1. CaO<sub>6</sub>Ta<sub>2</sub> [C2/m]: vdW-DF2 ΔE<sub>f</sub> -3.40 eV atom⁻¹
2. BaIr<sub>2</sub>O<sub>6</sub> [P-31m]: r²SCAN ΔE<sub>f</sub> -1.41 eV atom⁻¹
3. ScSiY [I4/mmm]: PBEsol ΔE<sub>f</sub> -0.70 eV atom⁻¹
4. Ca<sub>3</sub>Ga<sub>2</sub>SrZn<sub>6</sub> [R3m]: r²SCAN ΔE<sub>f</sub> -0.31 eV atom⁻¹